* Ir2ZnGa (I4/mmm): DFT (r2SCAN) unit cell dimension a 4.252 angstrom, cell length c 6.023 angstrom, theoretical density 15.85 g/cc, mean nearest-neighbor separation 2.605 angstrom, average bond length from Ga to its 8 closest atoms 2.605 angstrom
* Sc<sub>3</sub>TaO (Pm-3m): DFT (r2SCAN) unit cell dimension a 4.420 angstrom, theoretical density 6.382 g/cc, mean nearest-neighbor separation 2.393 angstrom, average bond length from Ta to its 12 closest atoms 3.125 angstrom
* TaNb3Se2 (P4mm), +1.5% biaxial strain in the (001) plane: r²SCAN+D3(BJ) unit cell dimension a 3.429 angstrom, cell length c 9.717 angstrom, theoretical density 8.974 g/cc, mean nearest-neighbor separation 2.712 angstrom, shortest bond length from Se to its first coordination sphere 2.672 angstrom, largest Se–ligand distance in the first coordination shell 2.791 angstrom
* YSeI (Pmmn), -3% biaxial strain in the (001) plane: HSE06+D3 unit cell dimension a 4.099 angstrom, b-axis length 5.444 angstrom, cell length c 9.574 angstrom, theoretical density 4.583 g/cc, mean nearest-neighbor separation 2.844 angstrom, shortest bond length from I to its first coordination sphere 3.011 angstrom